Computed values

formula  system  method  remark  result
oxygen vacancy in amorphous mixed In–Ga oxide, metal ratio In:Ga = 1:2  6-site average, local environment of the O site: 3 Ga  HSE06  a learned potential made the glass; probably too shallow; leaves out levels buried in the valence band; some of its traps are shallow in r2SCAN, and may ionise in a larger cell  occupied KS defect level relative to the CBM, charge state 0 -1.88 eV
H interstitial in amorphous In-Ga-Zn-O (In:Ga:Zn = 2:1:1)  avg. over sites  r²SCAN  a learned potential made the glass; not checked against measurements; leaves out levels buried in the valence band, so may be too shallow; some of its traps are shallow in r2SCAN, and may ionise in a larger cell  filled Kohn-Sham defect level relative to the conduction band minimum (charge -1, as a hydroxyl beside two trapped electrons) -0.24 eV
H_O in a-InGaO (In:Ga = 1:1)  avg. over sites  DD-PBE0  a learned potential made the glass; not checked against measurements; leaves out levels buried in the valence band, so may be too shallow; some of its traps are shallow in r2SCAN, and may ionise in a larger cell  occupied KS defect level relative to the CBM, charge state -1 -1.87 eV
an O vacancy in amorphous In-Ga-Zn oxide (In:Ga:Zn = 3:1:2)  mean over sites  HISS  a learned potential made the glass; leaves out levels buried in the valence band, so may be too shallow; some of its traps are shallow in r2SCAN, and may ionise in a larger cell  occupied KS defect level relative to the CBM, charge state 0 -1.47 eV
amorphous gallium zinc oxide (Ga:Zn = 1:5 in atomic ratio) with interstitial hydrogen  avg. over sites  DD-PBE0  a learned potential made the glass; not checked against measurements; leaves out levels buried in the valence band, so may be too shallow; some of its traps are shallow in r2SCAN, and may ionise in a larger cell  filled Kohn-Sham defect level relative to the conduction band minimum (charge -1, as a hydroxyl beside two trapped electrons) -1.97 eV
hydrogen-occupied oxygen vacancy (one H) in a-In-Ga-Zn-O, metal atomic ratio In:Ga:Zn = 4:1:1  avg. over sites  HISS  a learned potential made the glass; not checked against measurements; leaves out levels buried in the valence band, so may be too shallow; some of its traps are shallow in r2SCAN, and may ionise in a larger cell  occupied KS defect level relative to the CBM, charge state -1 -1.22 eV
oxygen vacancy in amorphous mixed In–Zn oxide, metal ratio In:Zn = 1:1  avg. over sites  r²SCAN  a learned potential made the glass; probably too shallow; leaves out levels buried in the valence band, so may be too shallow; some of its traps are shallow in r2SCAN, and may ionise in a larger cell  occupied KS defect level relative to the CBM, charge state 0 -0.39 eV
hydrogen-occupied oxygen vacancy (one H) in a-In-Ga-Zn-O, metal atomic ratio In:Ga:Zn = 1:3:2  avg. over sites  r²SCAN  a learned potential made the glass; not checked against measurements; leaves out levels buried in the valence band, so may be too shallow; some of its traps are shallow in r2SCAN, and may ionise in a larger cell  occupied KS defect level relative to the CBM, charge state -1 -0.55 eV
an O vacancy in amorphous In-Zn oxide (In:Zn = 2:1)  mean over 7 sites with 3 In around the O site  HSE06  a learned potential made the glass; probably too shallow; leaves out levels buried in the valence band; some of its traps are shallow in r2SCAN, and may ionise in a larger cell  occupied KS defect level relative to the CBM, charge state 0 -0.87 eV
oxygen vacancy in amorphous In–Ga–Zn–O (In:Ga:Zn = 1:3:6)  12-site average, 1 Ga + 3 Zn around O  HSE06  a learned potential made the glass; probably too shallow; leaves out levels buried in the valence band; some of its traps are shallow in r2SCAN, and may ionise in a larger cell  occupied KS defect level relative to the CBM, charge state 0 -1.59 eV
amorphous indium zinc oxide (In:Zn = 1:3 in atomic ratio) with interstitial hydrogen  avg. over sites  HSE06  a learned potential made the glass; not checked against measurements; leaves out levels buried in the valence band, so may be too shallow; some of its traps are shallow in r2SCAN, and may ionise in a larger cell  filled Kohn-Sham defect level relative to the conduction band minimum (charge -1, as a hydroxyl beside two trapped electrons) -0.39 eV
oxygen vacancy in amorphous In–Ga–Zn–O (In:Ga:Zn = 1:1:2)  avg. over sites  HSE06 (relaxed in HSE06)  a learned potential made the glass; probably too shallow; leaves out levels buried in the valence band, so may be too shallow; some of its traps are shallow in r2SCAN, and may ionise in a larger cell  occupied KS defect level relative to the CBM, charge state 0 -1.53 eV
oxygen vacancy in amorphous mixed Ga–Zn oxide, metal ratio Ga:Zn = 1:2  avg. over sites  r²SCAN  a learned potential made the glass; probably too shallow; leaves out levels buried in the valence band, so may be too shallow  occupied KS defect level relative to the CBM, charge state 0 -1.09 eV
oxygen vacancy in amorphous mixed In–Zn oxide, metal ratio In:Zn = 1:5  avg. over sites  r²SCAN  a learned potential made the glass; probably too shallow; leaves out levels buried in the valence band, so may be too shallow; some of its traps are shallow in r2SCAN, and may ionise in a larger cell  occupied KS defect level relative to the CBM, charge state 0 -0.34 eV